DFT results

[r2SCAN-D4//ωB97X-D3(BJ)] dissociative attachment process e + IrF₂Cl₂ → Cl⁻ + IrF₂Cl in the gas phase (remark: not checked against measurements): minimum energy thermochemically required for the reaction at 0 K = -0.54 eV